Simulation summary

- BiSbSeTe2, free-standing 2D crystal, +2% in-plane biaxial strain: HSEsol (remark: doubtful) ionization energy 5.86 eV
- gamma-GaSe (R3m, rhombohedral), -1% isotropic strain within the (0001) plane: PBE+D3 electron effective mass m* 0.12 mₑ; vs measured: unstrained GaSe (hexagonal, P63/mmc): electron mass 1.6 m_e (along c)
- AlCoMoTi (Pmmm, orthorhombic), +3% isotropic strain within the (010) plane: r2SCAN+rVV10 cell volume per atom 14.2 Å³ per atom
- thortveitite-type In2Ge2O7 (C2/m, monoclinic), +2.4% isotropic strain within the (010) plane: PBE+D3 electron effective mass m* 0.21 mₑ
- CrCoO3 (R3c, rhombohedral): r2SCAN net magnetization 0.60 Bohr magnetons per atom
- GaBiAu2O4 (P-3m1, trigonal): LDA cell volume per atom 14.1 Å³ per atom
- Ni2Na4O5 (Fddd, orthorhombic): PBE+U calculated band gap on the k-point mesh, which may exceed the true gap (0 if below 0.1 eV) 0.66 eV
- GeSiO4 (C2), +1.5% biaxial strain in the (001) plane, other dimensions held: PBE energy relative to the unstrained structure 1.042 meV atom⁻¹, average in-plane normal stress (+ tensile, − compressive) 1.028 GPa
- CdHgTe2 (R3m): PBE cell volume per atom 37.0 Å³ per atom
- Sn2Zr3Sr3C2 (P-4m2, tetragonal): PET-MAD-S 1.6 (machine-learned potential) (remark: without LO-TO splitting) top zone-centre optical mode 618 1/cm
- Sn3Ge4Si3 (Cm, monoclinic), +3% isotropic strain within the (11-20) plane: r2SCAN energy relative to the unstrained structure 18.52 meV atom⁻¹, average in-plane normal stress (+ tensile, − compressive) 3.778 GPa
- rutile-type ZrO2: LDA (remark: doubtful: it includes the strain energy of another functional's geometry) relative total energy (Pca21 phase taken as zero) 80.27 meV atom⁻¹
- Sr2TiRuO6 (P4/mmm), +2.4% biaxial strain in the (100) plane, other dimensions held: PBEsol (remark: doubtful) energy relative to the unstrained structure 16.58 meV atom⁻¹, average in-plane normal stress (+ tensile, − compressive) 9.165 GPa
- VTe2, free-standing 2D crystal: PBEsol electron work function 4.62 eV
- GaSc3O6 (R3, rhombohedral), 20 GPa: r2SCAN+D3(BJ)-ATM electron effective mass m* 1.08 mₑ
- Sn2VS3Se3 (P3m1, trigonal): r2SCAN net magnetization 0.11 Bohr magnetons per atom